According to DFT-PBEsol, SrCuBi (P-6m2) has a ΔE_f of -0.50 eV atom⁻¹.

According to r2SCAN+SOC, PtPd2Ge4 (R-3m, no. 166) (remark: doubtful: it includes the strain energy of another functional's geometry) has a ΔE_f of -0.28 eV atom⁻¹.

At the PET-OMAD-S (machine-learned potential) level, a nanosheet of TiHf2S6 (P-31m, no. 162) (layer count 1) (remark: doubtful: it includes the strain energy of another functional's geometry) shows a ΔE_f of -1.49 eV atom⁻¹.

At the DFT-r2SCAN level, Mg6Sn2O (P-3m1, no. 164) shows a ΔE_f of -0.68 eV atom⁻¹.

At the DFT-r2SCAN level, RhNiCu2 (R-3m, no. 166) shows a ΔE_f of 0.08 eV atom⁻¹.

At the SevenNet-0 (machine-learned potential) level, PdFe5Pt (Cm, no. 8) shows a ΔE_f of -0.16 eV atom⁻¹.

According to DFT-r2SCAN, CaPdGa2Ge (I4mm) has a ΔE_f of -0.64 eV atom⁻¹.

At the r2SCAN+D3(BJ) level, LiH3SO (C2/m, no. 12) shows a ΔE_f of -0.90 eV atom⁻¹.